Computed values

## CuF₂, 2D sheet, on the lattice of AgF2
PBEsol results
electron affinity: 6.24 eV

## GeSe, 2D sheet, +1.6% biaxial strain in its plane
HSE06@PBE results
electron affinity: 3.27 eV

## PtS₂, 2D sheet
HSE06 results
electron affinity: 4.34 eV

## MgCdCl4, sheet, +1% uniaxial strain in its plane, at right angles to a shortest lattice vector
PBEsol results
electron affinity: 3.63 eV